Crystal & Case & Method & Remark & Result \\
\hline
Mo-substituted Zn$_{2}$SnO$_{4}$ (P$_{4122}$) (3.12% Zn-site substitution, [Mo] = 7.7×10²⁰ cm⁻³) & dopants: neutral and periodic, site neighbors: 6 O, lattice: undoped r2SCAN, SOC: off & LAK on r2SCAN geometries & not checked against measurements & carrier group velocity at the Fermi surface divided by that of the pristine host band, corrected for the array's zone folding 0.98; band-unfolding weight on the Fermi surface 99 %; fraction of the band's weight on molybdenum at the Fermi surface 0.6 %; wavefunction weight of the undoped band on the replaced atom at k$_{F}$ 0.6 % \\
InAs (F-43m) with Sc on 1.56% of the In sites (2.8×10²⁰ cm⁻³) & periodic array of neutral dopants, at the undoped r2SCAN+rVV10 lattice, no spin-orbit coupling & LAK on r2SCAN geometries & not checked against measurements & CB group velocity divided by that of the pristine host, corrected for supercell folding and taken at the level one electron per impurity atom would reach 0.93; spectral weight of the unfolded conduction band at the level corresponding to one electron per dopant 94 %; fraction of conduction-band weight on scandium at the level one electron per dopant would fill to 2.5 %; CB weight on replaced host atom (undoped, at E$_{F}$ for n = N$_{dopant}$) 0.9 % \\
GaSb:Hg (F-43m, N_Hg = 5.5×10²⁰ cm⁻³, 3.12% of Ga sites) & without spin-orbit coupling, r2SCAN+rVV10 cell size and shape kept as before doping, periodically spaced neutral dopants & LAK on r2SCAN geometries & not checked against measurements & carrier group velocity at the Fermi surface divided by that of the pristine host band, corrected for the array's zone folding 0.99; band-unfolding weight on the Fermi surface 85 %; fraction of the band's weight on mercury at the Fermi surface 3.6 %; wavefunction weight of the undoped band on the replaced atom at k$_{F}$ 0.8 % \\